Simulation summary

According to DFT-HSE06, a near-interface hydrogen interstitial in SiO₂/Si(001) model 2 (0.1 Å into the Si from interface 2, bonded to 2 Si at charge +1, bonded to 1 Si at charge -1) (remark: one site in one model; one charge is only metastable; this method missed its lab check) has a transition level above valence band of Si (0/-1) of 1.19 eV, a transition level below conduction band of Si (0/-1) of -0.06 eV, a transition level above valence band of amorphous SiO2 (0/-1) of 4.92 eV and a transition level below conduction band of amorphous SiO2 (0/-1) of 2.56 eV.

At the DFT-r2SCAN level, V_O near an interface of HfO₂/SiO₂/Si(110) (0.9 Å into the amorphous HfO2 from interface 2, the first interface of SiO2 with HfO2, at a site bonded to 3 Hf) (remark: one site in one model; a lower structure may be missing; the same calculation in HSE06 missed its lab check) shows a transition level above valence band of Si (+2/0) of 0.47 eV.

At the DFT-HSE06 level, a threefold-coordinated Si atom with one dangling bond and three Si neighbours, near the interface between HfO₂ and Si(001) (0.7 Å into the Si from interface 2, the lower (001) face of Si against HfO2) (remark: one site in one model; this method failed its lab check) shows a transition level above valence band of Si (0/-1) of 0.05 eV, a transition level below conduction band of Si (0/-1) of 1.08 eV, a transition level above valence band of amorphous HfO2 (0/-1) of 2.91 eV and a transition level below conduction band of amorphous HfO2 (0/-1) of 2.64 eV.